{"compound": "tetragonal PtNi₃Al₄", "space_group": "I4/mmm", "system": "In on the Al site (In_Al), 1 out of 16", "method": "GGA-PBEsol", "substitution energy [eV]": 1.46}
{"compound": "orthorhombic ordered TiAuAl₀.₅In₀.₅", "space_group": "Amm2", "method": "GGA-PBEsol", "average volume per atom [Å³/atom]": 17.0}
{"compound": "tetragonal PtAgCu₆", "space_group": "P4/mmm", "system": "Au on the Ag site (Au_Ag), 1 out of 4", "method": "r2SCAN-L", "DOS near E_F (about ±0.4 eV) [states/eV per atom]": 0.276}
{"compound": "rhombohedral Al₈C₃N₄", "space_group": "R-3m", "system": "Fe on the Al site (Fe_Al) (next to 1 C and 3 N), 1 out of 24", "method": "r²SCAN", "substitution energy [eV]": 2.87}
{"compound": "AlB2-type YB₂", "system": "(10-11) face, film thickness 6.8 Å", "method": "HSE", "E_vac − E_F [eV]": 3.38}
{"compound": "tetragonal TiAg₄", "space_group": "I4/m", "system": "(100) face, film thickness 6.4 Å", "method": "vdW-DF-cx", "calculated band gap E_g [eV]": 0.00}
{"compound": "tetragonal IrPt₃", "space_group": "P4/nmm", "system": "(100) face, film thickness 8.2 Å", "method": "optB88-vdW", "E_vac − E_F [eV]": 5.57}
{"compound": "tetragonal Cs₂CaCl₂I₂", "space_group": "I4/mmm", "system": "Te on the I site (Te_I), 1 out of 10", "method": "PBEsol+D3(BJ)", "total spin moment m_s of the cell [μ_B]": 1, "largest atomic spin magnetic moment [μ_B]": 0.820}
{"compound": "rhombohedral Pb₂ZrNbO₆", "space_group": "R3m", "system": "Cu on the Pb site (Cu_Pb) (site 1 of 2), 1 out of 8", "method": "r2SCAN+SOC", "remark": "doubtful: it includes the strain energy of another functional's geometry", "substitution energy [eV]": 0.58}
{"compound": "orthorhombic Y₃Zn", "space_group": "Cmmm", "method": "HSE", "calculated band gap E_g [eV]": 0.00}
{"compound": "CrMnAl", "space_group": "I4mm", "system": "(100) surface, 7.1 Å film", "method": "MS1", "remark": "doubtful: it includes the strain energy of another functional's geometry", "surface energy γ [J/m²]": 2.09}
{"compound": "cubic MgYCu₂", "space_group": "Fm-3m", "system": "Pd on the Cu site (Pd_Cu), dopant: Pd, 3.12%", "method": "GGA-PBEsol", "DOS near E_F (about ±0.4 eV) [states/eV per atom]": 0.633}
{"compound": "tetragonal RuPt₅", "space_group": "P4/mmm", "method": "r²SCAN", "calculated band gap E_g [eV]": 0.00}
{"compound": "hexagonal Zr₂Ga", "space_group": "P6₃/mmc", "system": "(10-10) face, film thickness 12.5 Å", "method": "GGA-PBEsol", "surface energy γ [J/m²]": 2.07}
{"compound": "tetragonal CaPt₂ZnSi", "space_group": "P4/nmm", "system": "neutral vacant Si site (Va_Si), 30-atom simulation cell", "method": "optB88-vdW", "DOS near E_F (about ±0.4 eV) [states/eV per atom]": 0.437}
{"compound": "Cs2KInF4", "space_group": "Cm", "method": "LDA", "average volume per atom [Å³/atom]": 22.3}
{"compound": "orthorhombic YbMgGe", "space_group": "Pnma", "system": "neutral vacant Ge site (Va_Ge), 24-atom simulation cell", "method": "GGA-PBEsol", "DOS near E_F (about ±0.4 eV) [states/eV per atom]": 4.274}
{"compound": "cubic Ba₂CaSeO₆", "space_group": "Fm-3m", "system": "(110) face, film thickness 11.5 Å", "method": "GGA-PBEsol", "electron affinity [eV]": 3.16}
{"compound": "orthorhombic ordered Hf₁.₅Zr₀.₅MoSi₂", "space_group": "Amm2", "method": "HISS", "DOS near E_F (about ±0.4 eV) [states/eV per atom]": 0.241, "energy of mixing ΔE_mix (reference states: Hf₂MoSi₂ and Zr₂MoSi₂, both in space group P4/mbm) [meV per atom]": -0.179}
{"compound": "Hf2Zr2SnSe10", "space_group": "P-3m1", "system": "neutral Zr vacancy, 45-atom cell, from the pure elements", "method": "rev-vdW-DF2", "ΔE_f [eV]": 7.30}
{"compound": "rhombohedral IrAlF₆", "space_group": "R-3", "system": "Rh on the Ir site (Rh_Ir), 1 out of 4", "method": "GGA-PBEsol", "calculated max. energy gap near E_F [eV]": 1.274, "calculated occupied-unoccupied gap [eV]": 1.274}
{"compound": "triclinic Cu₂C₃S₃", "space_group": "P-1", "system": "Ga on the C site (Ga_C) (site 1 of 3), 1 out of 12", "method": "LDA", "remark": "doubtful: it includes the strain energy of another functional's geometry", "substitution energy [eV]": 1.10}
{"compound": "spinel Mg₂VO₄", "system": "Pd on the vanadium site (Pd_V), 1 out of 4", "method": "GGA-PBEsol", "remark": "doubtful", "substitution energy [eV]": 6.25}
{"compound": "hexagonal Ta₂WN₃", "space_group": "P-6m2", "system": "(11-20) face, film thickness 5.8 Å", "method": "GGA-PBEsol", "calculated band gap E_g [eV]": 0.00}